Computed values

crystal & symmetry & system & theory & remark & lattice thermal conductivity (LTC) at T = 200 K [W m⁻¹ K⁻¹] & lattice thermal conductivity (LTC) at T = 400 K [W m⁻¹ K⁻¹] & lattice thermal conductivity (LTC) at T = 600 K [W m⁻¹ K⁻¹] \\
\hline
ZnO & - & substitutional Cu on the Zn site, q = +1, S = 2/2, n_def = 1×10²⁰ cm⁻³, without phonon–carrier scattering, orientational average & r2SCAN + T-matrix and Boltzmann transport & this method missed its lab check on dopants that give free carriers; the defect's scattering is probably a little low; leaves out scattering by the defect's spin or reorientation; the change in the bonds probably reaches beyond the atoms calculated; sensitive to a small gap between the defect's levels & 61.0 & 28.6 & 18.0 \\
bixbyite In2O3 & Ia-3 & substitutional Cd on the In site, indium site of C2 point symmetry, charge q = -1, scattering from mobile carriers omitted, [defect] = 1 × 10²⁶ m⁻³ & HSE06 (partly with r2SCAN force constants) + T-matrix and Boltzmann transport & the same calculation in r2SCAN missed its lab check on dopants that give free carriers; the defect's scattering is probably a little low & 20.7 & 9.01 & 6.07 \\
rutile SnO2 & - & substitutional P on the O site, defect charge +3, off-center P resembling an interstitial next to a vacancy, scattering by free carriers excluded, 1e20 defects per cm³, mean over crystal directions & PBEsol (partly with r2SCAN force constants) + T-matrix and Boltzmann transport & the same calculation in r2SCAN missed its lab check on dopants that give free carriers; the defect's scattering is probably a little low & 21.8 & 14.0 & 10.4 \\
ZnSe & - & substitutional Ge on the Zn site, with 1 × 10²⁰ cm⁻³ of charge-neutral defects & PBEsol (partly with r2SCAN force constants) + T-matrix and Boltzmann transport & the same calculation in r2SCAN missed its lab check; from a small supercell, whose images affect the defect strongly & 13.8 & 7.61 & 5.14 \\
4H-SiC & P63mc & Gd on C's site, 4H polytype, quasi-cubic (k) C site, charge +2, 1 unpaired electron, Gd relaxed off the site, no free-carrier scattering, 1e20 defects/cm³, averaged over directions & r2SCAN + T-matrix and Boltzmann transport & this method missed its lab check on dopants that give free carriers; the defect's scattering is probably a little low; leaves out scattering by the defect's spin or reorientation; may not be converged in the phonon mesh & 115 & 72.8 & 57.2 \\
β-Ga2O3 & - & substitutional Ir on the Ga site, Ga(oct) site, charge state 0, [defect] = 1 × 10²⁰ cm⁻³, directional average & PBEsol (partly with r2SCAN force constants) + T-matrix and Boltzmann transport & the same calculation in r2SCAN missed its lab check & 24.2 & 11.3 & 7.48 \\